Simulation summary

N-doped 180° (100) domain wall (N on the O site) in the polar orthorhombic Pca2_1 phase of HfO2, unflipped tetragonal distortion, zero polar-layer shift across the wall, q = -1, defect at x = 0.25, y = 0.25, z = 0.25 of the nonpolar parent cell, 4-fold O site, areal density 1/(51 Å²) on the wall; HSE06 on r2SCAN+rVV10 geometries (remark: not checked against measurements; uncorrected for its images' field, which can attract the wall); size of its energy difference between the two domains 0.005 eV
O vacancy at the 180° domain boundary on the (010) plane in polar Pca2₁ HfO2, with the tetragonal pattern kept and the polar layers in register, at -1% biaxial strain across the polar axis, charge +2, defect at (0.25, 0.25, 0.25) of the non-polar parent's cell, 4-fold O site, one defect per 53 Å² of wall; PBEsol on r2SCAN+rVV10 geometries (remark: not checked against measurements; uncorrected for its images' field, which can attract the wall); size of its energy difference between the two domains 0.001 eV
Y_Hf–V_O pair at the 180° (010) DW in polar o-phase HfO2 (Pca2_1), opposite sign of tetragonal distortion in the two domains, no polar-layer offset, local Pbca structure, defect of charge +1 at fractional coordinates (0, 0, 0) and (-0.25, -0.25, 0.25) of the paraelectric parent, 3-coordinated oxygen site, wall area 53 Å² per defect; PBEsol on r2SCAN+rVV10 geometries (remark: not checked against measurements; uncorrected for its images' field, which can attract the wall; the defect changes its form as the wall passes); size of its energy difference between the two domains 0.000 eV
Y in place of Hf paired with a vacancy of O at the 180° domain wall on (010) in polar orthorhombic (Pca21) Hf0.5Zr0.5O2, with the tetragonal pattern kept and the polar layers in register, cations ordered in planes that alternate along c, charge +1, defect at (0, 0, 0) and (0.25, -0.25, 0.25) of the non-polar parent's cell, 3-fold O site, one defect per 53 Å² of wall; PBEsol on r2SCAN+rVV10 geometries (remark: not checked against measurements; uncorrected for its images' field, which can attract the wall); size of its energy difference between the two domains 0.077 eV
Hf-doped 180° (100) domain wall (Hf on the Zr site) in the polar orthorhombic Pca2_1 phase of Hf0.5Zr0.5O2, tetragonal distortion pattern retained, polar layers in registry, alternating (001) cation planes, q = 0, defect at fractional coordinates (0.5, 0, 0.5) of the nonpolar parent, 51 Å² of wall per defect; r2SCAN on r2SCAN+rVV10 geometries (remark: not checked against measurements); size of its energy difference between the two domains 0.002 eV
Y_Zr–V_O pair at the 180° (010) DW in polar o-phase ZrO2 (Pca2_1), opposite sign of tetragonal distortion in the two domains, no polar-layer offset, local Pbca structure, defect of charge +1 at fractional coordinates (0, 0, 0) and (-0.25, -0.25, 0.25) of the paraelectric parent, 3-coordinated oxygen site, wall area 54 Å² per defect; r2SCAN+rVV10 (remark: not checked against measurements; uncorrected for its images' field, which can attract the wall; the defect changes its form as the wall passes); size of its energy difference between the two domains 0.001 eV
Gd-doped 180° (100) domain wall (Gd on the Hf site) in the polar orthorhombic Pca2_1 phase of HfO2, tetragonal motif maintained across the boundary, polar layers not offset, defect with charge -1 at (0, 0, 0) in the paraelectric parent cell, 51 Å² of boundary per defect; PBEsol on r2SCAN+rVV10 geometries (remark: not checked against measurements; uncorrected for its images' field, which can attract the wall); size of its energy difference between the two domains 0.004 eV
La_Hf–V_O pair at the 180° (010) DW in polar o-phase HfO2 (Pca2_1), tetragonal distortion in phase across the boundary, polar layers not offset, net charge +1, pair at nonpolar parent coordinates (0, 0, 0) and (-0.25, -0.25, -0.25), O site of coordination number 3, 53 Å² of boundary per pair; PBEsol on r2SCAN+rVV10 geometries (remark: not checked against measurements; the defect's form is only metastable; uncorrected for its images' field, which can attract the wall; the defect changes its form as the wall passes); size of its energy difference between the two domains 0.273 eV
Al in place of Hf at the 180° domain wall on (100) in polar orthorhombic (Pca21) HfO2, with the tetragonal pattern kept and the polar layers in register, charge -1, defect at (0, 0, 0) of the non-polar parent's cell, one defect per 51 Å² of wall; LDA on r2SCAN+rVV10 geometries (remark: not checked against measurements; uncorrected for its images' field, which can attract the wall); size of its energy difference between the two domains 0.006 eV
tantalum on the lithium sublattice at the 180-degree (11-20) domain wall in R3c-phase LiNbO3, Y-type wall, q = +4, defect at (0.25, 0.25, 0.25) in the rhombohedral cell of the paraelectric parent, 82 Å² of wall per defect; r2SCAN+rVV10 (remark: not checked against measurements; uncorrected for its images' field, which can attract the wall); size of its energy difference between the two domains 0.001 eV
La_Zr–V_O pair at the 180° (010) DW in polar o-phase ZrO2 (Pca2_1), tetragonal distortion in phase across the boundary, polar layers not offset, net charge +1, pair at nonpolar parent coordinates (0, 0, 0) and (-0.25, -0.25, -0.25), O site of coordination number 3, 54 Å² of boundary per pair; r2SCAN on r2SCAN+rVV10 geometries (remark: not checked against measurements; the defect's form is only metastable; uncorrected for its images' field, which can attract the wall; the defect changes its form as the wall passes); size of its energy difference between the two domains 0.248 eV
Si-doped 180° (100) domain wall (Si on the Hf site) in the polar orthorhombic Pca2_1 phase of Hf0.5Zr0.5O2, tetragonal distortion pattern retained, polar layers in registry, alternating (001) cation planes, q = 0, defect at fractional coordinates (0, 0, 0) of the nonpolar parent, 51 Å² of wall per defect; r2SCAN on r2SCAN+rVV10 geometries (remark: not checked against measurements; the defect partly reverses its neighbours); size of its energy difference between the two domains 0.013 eV
wurtzite AlN with As replacing N at the 180° domain wall on (21-30), IDB* wall with one kink per 2.5 unit cells, moving by kink propagation, q = 0, wall area per defect 82 Å²; HSE06 on r2SCAN+rVV10 geometries (remark: not checked against measurements); size of its energy difference between the two domains 0.000 eV
Al in place of Hf paired with a vacancy of O at the 180° domain wall on (010) in polar orthorhombic (Pca21) Hf0.5Zr0.5O2, with the tetragonal pattern kept and the polar layers in register, cations ordered in planes that alternate along c, charge +1, defect at (0, 0, 0) and (0.25, -0.25, 0.25) of the non-polar parent's cell, 3-fold O site, one defect per 53 Å² of wall; r2SCAN+rVV10 (remark: not checked against measurements; the defect partly reverses its neighbours; uncorrected for its images' field, which can attract the wall); size of its energy difference between the two domains 0.647 eV
Al in place of Zr at the 180° domain wall on (100) in polar orthorhombic (Pca21) ZrO2, with the tetragonal pattern reversed and the polar layers in register, charge -1, defect at (0, 0, 0) of the non-polar parent's cell, one defect per 51 Å² of wall; r2SCAN+rVV10 (remark: not checked against measurements; uncorrected for its images' field, which can attract the wall); size of its energy difference between the two domains 0.005 eV
a vacancy of O at the 180° domain wall on (100) in polar orthorhombic (Pca21) ZrO2, with the tetragonal pattern kept and the polar layers in register, charge 0, defect at (0.25, 0.75, 0.25) of the non-polar parent's cell, 3-fold O site, one defect per 51 Å² of wall; r2SCAN on r2SCAN+rVV10 geometries (remark: not checked against measurements); size of its energy difference between the two domains 0.003 eV
N-doped 180° (100) domain wall (N on the O site) in the polar orthorhombic Pca2_1 phase of ZrO2, with the tetragonal pattern reversed and the polar layers in register, charge -1, defect at (0.25, 0.75, 0.25) of the non-polar parent's cell, 3-fold O site, one defect per 51 Å² of wall; r2SCAN on r2SCAN+rVV10 geometries (remark: not checked against measurements; uncorrected for its images' field, which can attract the wall); size of its energy difference between the two domains 0.001 eV
a proton bound to O at the 180° domain wall on (010) in polar orthorhombic (Pca21) Hf0.5Zr0.5O2, with the tetragonal pattern kept and the polar layers in register, cations ordered in planes that alternate along c, charge +1, defect at (0.25, 0.75, 0.25) of the non-polar parent's cell, 3-fold O site, one defect per 53 Å² of wall; PBEsol on r2SCAN+rVV10 geometries (remark: not checked against measurements; the proton changes its anion as the wall passes; uncorrected for its images' field, which can attract the wall); size of its energy difference between the two domains 0.019 eV
Si-doped 180° (010) domain wall (Si on the Hf site) in the polar orthorhombic Pca2_1 phase of HfO2, with the tetragonal pattern kept and the polar layers in register, at -1% biaxial strain across the polar axis, charge 0, defect at (0, 0, 0) of the non-polar parent's cell, one defect per 53 Å² of wall; r2SCAN on r2SCAN+rVV10 geometries (remark: not checked against measurements); size of its energy difference between the two domains 0.000 eV
N in place of O at the 180° domain wall on (100) in polar orthorhombic (Pca21) Hf0.5Zr0.5O2, with the tetragonal pattern kept and the polar layers in register, cations ordered in planes that alternate along c, charge -1, defect at (0.25, 0.25, 0.25) of the non-polar parent's cell, 4-fold O site, one defect per 51 Å² of wall; PBEsol on r2SCAN+rVV10 geometries (remark: not checked against measurements; uncorrected for its images' field, which can attract the wall); size of its energy difference between the two domains 0.017 eV
Gd-doped 180° (010) domain wall (Gd on the Zr site) in the polar orthorhombic Pca2_1 phase of ZrO2, tetragonal motif maintained across the boundary, polar layers not offset, defect with charge -1 at (0, 0, 0) in the paraelectric parent cell, 54 Å² of boundary per defect; r2SCAN on r2SCAN+rVV10 geometries (remark: not checked against measurements; uncorrected for its images' field, which can attract the wall); size of its energy difference between the two domains 0.001 eV
Ce in place of Hf at the 180° domain wall on (100) in polar orthorhombic (Pca21) Hf0.5Zr0.5O2, with the tetragonal pattern reversed and the polar layers in register, cations ordered in planes that alternate along c, charge 0, defect at (0, 0, 0) of the non-polar parent's cell, one defect per 51 Å² of wall; r2SCAN on r2SCAN+rVV10 geometries (remark: not checked against measurements); size of its energy difference between the two domains 0.000 eV
La in place of Hf at the 180° domain wall on (010) in polar orthorhombic (Pca21) Hf0.5Zr0.5O2, with the tetragonal pattern kept and the polar layers in register, cations ordered in planes that alternate along c, at -2% biaxial strain across the polar axis, charge -1, defect at (0, 0, 0) of the non-polar parent's cell, one defect per 53 Å² of wall; r2SCAN+rVV10 (remark: not checked against measurements; the periodic cell distorts the wall's potential step; uncorrected for its images' field, which can attract the wall); size of its energy difference between the two domains 0.021 eV